rev-vdW-DF2 predicts that the reaction CH3OH* → CH2OH* + H* on Ru(0001) precovered with 1.9 (EtCp) per nm² (1.59 nm² cell) (remark: not checked against measurements) has a reaction energy with each species adsorbed separately of -0.31 eV.

r2SCAN+rVV10//rev-vdW-DF2 gives decomposition of adsorbed CCC(C)O to adsorbed CCO and adsorbed C2 on the Mo(321) surface (remark: not checked against measurements) a reaction energy with each species adsorbed separately of -0.58 eV.